[optPBE-vdW] Pd2Ga2Cd (P-3m1): density of states within about 0.4 eV of the Fermi level = 0.409 states/eV per atom
[HSE06] Ga₆AlAs₄Sb₃ (P1), Sn-on-As substitution (site 2 of 4), on 1 of 8 sublattice sites: substitution energy = 1.63 eV
[r2SCAN+D3(BJ)] TaNiTe₂ (Pmna): formation energy = -0.41 eV per atom
[AM05] La2Si2O7 (P1), N substituting for O (site 11 of 14), 1 in 28: net spin moment of the cell = 1 μB, largest spin moment on one atom = 0.812 μB